Simulation summary

Crystal, Space group, Theory, Result
Fe8ScTa3, "R3m, #160", r²SCAN, avg. Bader charge (Sc) 1.50 e; avg. Bader charge (Ta) 0.77 e; avg. Bader charge (Fe) -0.48 e
CoRuScTa, "F-43m, #216", r²SCAN, L* 77; a* (CIELAB colour) -1; CIELAB b* -2; chroma in the CIE L*a*b* colour space 2